mBEEF predicts that Pb2SnSSe2 [P-3m1] has a volume of 27.8 Å³ per atom.
GAM predicts that WMoTl₂CaO₈ [R3m, no. 160] has an electron effective mass of 1.95 electron masses.
HSE predicts that NiAg₂W₃ [P4/mmm, no. 123] has a volume of 15.1 Å³ per atom.
LAK predicts that Al₅Zn₃Sr₂ [P4̄m2, no. 115] (remark: doubtful) has a density of states within about 0.2 eV of the Fermi level of 0.316 states/eV per atom.